{"formula": "2H-WS2", "sg": "No. 194", "xc": "DD-r2SCANH with spin-orbit coupling", "excess of the least direct gap over the band gap by DD-r2SCANH [eV]": 0.56}
{"formula": "MnAg4O3S", "sg": "No. 1", "xc": "r2SCAN+rVV10", "remark": "the magnetic order is undecided", "magnetic moment [μB/atom]": 0.03}
{"formula": "MAX-phase GaV2C(10-11) surface", "xc": "r2SCAN meta-GGA", "surface energy [J/m2]": 2.34}
{"formula": "V2Ru3Si", "sg": "P-3m1", "xc": "r2SCAN meta-GGA", "volume [Å³/atom]": 13.0}
{"formula": "Mg3VN2Se2", "sg": "P21/c", "xc": "r2SCAN+rVV10", "formation energy [eV/atom]": -1.28}
{"formula": "UBi2O6", "sg": "No. 164", "xc": "the RPA on the volume (on r2SCAN's orbitals)", "volume by the RPA [Å³ per atom]": 13.83}
{"formula": "FeGeSi", "sg": "No. 64", "xc": "r2SCAN meta-GGA", "volume [Å³/atom]": 13.2}
{"formula": "Sb2SiSe7", "sg": "No. 4", "xc": "r2SCAN+rVV10", "formation energy [eV/atom]": -0.24}
{"formula": "Al2AgNaS4", "sg": "No. 7", "xc": "r2SCANh", "volume [Å³/atom]": 22.1}
{"formula": "Fe12NaCs3O20", "sg": "No. 202", "xc": "r2SCAN+U, by a search for non-collinear orders", "net moment with spins free to turn [μB per formula unit]": 0.00}
{"formula": "La4NiSb5", "sg": "P21/c", "xc": "r2SCAN+rVV10", "density [g/cm³]": 6.63, "energy above competing phases [meV/atom]": 35, "cohesive energy [eV/atom]": 4.82, "states at Fermi level [per eV per atom]": 0.22}
{"formula": "TiVO7N", "sg": "No. 14", "xc": "r2SCAN+rVV10", "magnetic moment [μB/atom]": 0.00}
{"formula": "Fe6Co7Ni10Si7O40", "sg": "No. 1", "xc": "r2SCAN meta-GGA", "shear modulus [GPa]": 83, "Young's modulus [GPa]": 218}
{"formula": "BiRhO3", "sg": "Cmcm", "xc": "r2SCAN+rVV10", "magnetic moment [μB/atom]": 0.00}
{"formula": "ScN", "sg": "No. 71", "case": "NM calculation", "xc": "r2SCAN meta-GGA", "formation energy [eV/atom]": -1.73, "measured": "ScN (Fm-3m): formation enthalpy -284.5 kJ/mol (single crystal, 298 K)"}
{"formula": "BeLi2Cl4", "sg": "No. 121", "xc": "r2SCAN meta-GGA", "shear modulus [GPa]": 8, "Young's modulus [GPa]": 21}